Calculated properties

r²SCAN-D4//ωB97X-D3(BJ) gives the reactant complex of the gas-phase protolysis Ir(EtCp)(chd) + HCl → Ir(chd)Cl + EtCpH (singlet; EtCpH: 1-ethylcyclopentadiene, chd: 1,3-cyclohexadiene) (remark: not checked against measurements) an enthalpy at 298 K relative to the separated reactants of -28.8 kJ/mol.
PW6B95-D3(BJ)//ωB97X-D3(BJ) gives the reactant complex of the gas-phase protolysis TaF5 + N2H4 → Ta(NH2NH)F4 + HF (singlet) (remark: not checked against measurements) an enthalpy at 298 K relative to the separated reactants of -131.9 kJ/mol.
ωB97M-V//ωB97X-D3(BJ) gives the reactant complex of the gas-phase ligand exchange ScCp3 + Al(CH3)3 → Sc(CH3)Cp2 + Al(CH3)2Cp (singlet) (remark: not checked against measurements) an enthalpy at 298 K relative to the separated reactants of -41.6 kJ/mol.
ωB97M-V//ωB97X-D3(BJ) gives the reactant complex of the gas-phase addition Mo((CH3)3CN)2(N(CH3)2)2 + H2O → Mo((CH3)3CNH)((CH3)3CN)(N(CH3)2)2(OH) (total electron spin 0) (remark: not checked against measurements) an enthalpy at 298 K relative to the separated reactants of -23.0 kJ/mol.
ωB97M-V//ωB97X-D3(BJ) gives the reactant complex of the gas-phase abstraction Ir(MeCp)(chd) + OH → Ir(cyclo[C(CH2)CHCHCHCH])(chd) + H2O (doublet; chd: 1,3-cyclohexadiene) (remark: not checked against measurements) an enthalpy at 298 K relative to the separated reactants of -66.6 kJ/mol.
r²SCAN-D4//ωB97X-D3(BJ) predicts that the reactant complex (RC) for the ligand-exchange reaction CuCl + SiH2I2 → CuI + SiH2ClI in the gas phase (total electron spin 0) (remark: not checked against measurements) has an enthalpy at 298 K relative to the separated reactants of -124.4 kJ/mol.
PBE0-D3(BJ)//ωB97X-D3(BJ) gives the pre-reaction complex of the gas-phase protolysis Ir(CH2CHCH2)(CO)3 + HCOOH → Ir(HCOO)(CO)3 + CH3CHCH2 (total electron spin 0) (remark: not checked against measurements) an enthalpy at 298 K relative to the separated reactants of -23.8 kJ/mol.
PW6B95-D3(BJ)//ωB97X-D3(BJ) gives an intermediate of the gas-phase ligand exchange Rh(C2H4)2(acac) + Al(CH3)3 → Rh(C2H4)2(CH3) + Al(acac)(CH3)2 (singlet, with both the old and the new bonds; acac: acetylacetonate) (remark: not checked against measurements) an enthalpy at 298 K relative to the separated reactants of -76.5 kJ/mol.